RPBE gives Co at the Σ3 (111)[1-10] symmetric tilt grain boundary (coherent twin) in fcc Ir (1.3 solute atoms per nm²) (remark: the same calculation in r2SCAN missed its lab check) a minimum segregation energy over all sites, relative to the most stable bulk Ir site (negative if bound) of -0.13 eV.